Computed values

[HSEsol] WMoSeTe3 (P-6m2), V substituting for W (next to 6 Te), 1 in 6 (remark: doubtful: the k-mesh, or the interpolation on it, may be too coarse): cell spin magnetic moment = 0.001 μ_B, highest spin moment of any atom = 0.093 μ_B
[DFT-PBEsol] LiHTe (Pmc21, #26), P substitutional on Te (PTe) (site 2 of 2), dopant: P, 12.5%: cell spin magnetic moment = 1 μ_B, highest spin moment of any atom = 0.280 μ_B
[DFT-PBEsol] MgZnSiO4 (Cm), B substituting for Si (site 1 of 2), 1 in 4: cell spin magnetic moment = 1 μ_B, highest spin moment of any atom = 0.265 μ_B
[PBEsol+U] delafossite ScCuO2 (R-3m, #166), Bi substitutional on Cu (BiCu), sublattice concentration 1/7: cell spin magnetic moment = 2 μ_B
[DFT-PBEsol] RbScTe2 (P63/mmc, #194), neutral Sc vacancy (VSc), 32-atom host supercell (remark: doubtful): cell spin magnetic moment = 1.043 μ_B
[DFT-PBEsol] rock-salt lead(II) selenide (Fm-3m, #225), Te substitutional on Pb (TePb), sublattice concentration 1/16 (remark: doubtful): cell spin magnetic moment = 0.250 μ_B, highest spin moment of any atom = 0.090 μ_B
[PBEsol+SOC] LiMnPO5 (P-1, #2), neutral Mn vacancy (VMn) (site 2 of 2), 32-atom host supercell (remark: doubtful: the moment doesn't fit the electron count, so bands are partly filled on this k-mesh): cell spin magnetic moment = 0.724 μ_B, highest spin moment of any atom = 2.406 μ_B, largest orbital moment magnitude on any atom = 0.025 μ_B
[r²SCAN+rVV10] Rb2AsP2 (Fmmm, #69), Se substitutional on As (SeAs), sublattice concentration 1/6: cell spin magnetic moment = 1 μ_B, highest spin moment of any atom = 0.100 μ_B
[vdW-DF2] 24R-carborundum (R3m, #160), W substitutional on Si (WSi) (site 4 of 8), dopant: W, 12.5% (remark: doubtful): cell spin magnetic moment = 0.000 μ_B
[r²SCAN+D3(BJ)] As2OS2 (P1, #1), neutral As vacancy (VAs) (site 4 of 4), 30-atom host supercell: cell spin magnetic moment = 1 μ_B, highest spin moment of any atom = 0.134 μ_B
[DFT-PBEsol] Cs2CuAuI6 (I4/mmm, #139), neutral I vacancy (VI) (6-fold site), 30-atom host supercell: cell spin magnetic moment = 0.999 μ_B, highest spin moment of any atom = 0.232 μ_B
[r²SCAN+rVV10] LaCoN3 (C2/m, #12), neutral N vacancy (VN) (site 1 of 3), 30-atom host supercell: cell spin magnetic moment = 1 μ_B, highest spin moment of any atom = 0.839 μ_B